DFT results

r²SCAN+rVV10 run on 2-atom Ta cluster on β-Si3N4(10-10) with 4.5 NH2 and 4.5 NH per nm², minimum-energy surface-parallel geometry (remark: may include a change of the surface itself; the flat form isn't level) finished: smallest Ta-Ta separation within the cluster = 2.27 Å, distance to the nearest surface N atom = 2.25 Å, Σq_Bader over the cluster atoms = 0.27 e, total Hirshfeld spin moment of the cluster = 1.6 μB, adhesion energy relative to the free cluster frozen in its supported geometry (positive = bound) = 2.75 eV